Computed values

- 3R-NbS2: rev-vdW-DF2 mass density 4.51 g/cc, DOS at EF 0.94 per eV per atom; vs experiment: density 4.4 g/cm³ (rhombohedral, 298 K)
- tetragonal K4O5Te [I4, no. 79]: evGW0 from r2SCAN minimum direct band gap (evGW0) 5.05 eV
- tetragonal MoNNb [P4/nmm, no. 129]: r2SCAN modulus of elasticity in shear 172 GPa, Young's modulus of elasticity 435 GPa
- NbNi [R-3m]: r2SCAN+rVV10 (remark: the magnetic order is undecided) magnetization M 0.12 μB per atom
- Y15SnSi16 [Cmm2]: r2SCAN cell volume per atom 21.7 Å³/atom
- MAX-phase CGaZr2: r2SCAN E_form -0.83 eV/atom
- orthorhombic HfO6Si2 [Ibam, no. 72]: HSE06 calculated Eg (direct) 7.01 eV
- trigonal Bi2Sn2Te5 [P-3m1, no. 164]: r2SCAN+rVV10 cell volume per atom 33.5 Å³/atom